First-principles data

Q: What does r2SCAN give for erbium substituting for gallium in luzonite-type Ga0.75Al0.25As (alloy with an ordered atomic arrangement)?
A: The QTAIM charge of the Er atom with the defect in the 0 charge state is 1.71 e.